PBEsol gives polar orthorhombic (Pca21) ZrO2 with Ga on 12.5% of the cation sites and compensating vacancies on 3.12% of the O sites ((001) film at 0% biaxial strain, one quasi-random Zr28Ga4O62 cell, single domain, axis 1 the long one and 3 along the polarization as counted from fluorite) (remark: not checked against measurements; the polar phase is strongly distorted) a piezoelectric coefficient e$_{33}$ of -1.13 C/m2, a piezoelectric coefficient e$_{31}$ of 1.10 C/m2, a piezoelectric coefficient e$_{32}$ of -2.11 C/m2, a piezoelectric coefficient e$_{15}$ of -0.01 C/m2 and a piezoelectric coefficient e$_{24}$ of 0.92 C/m2.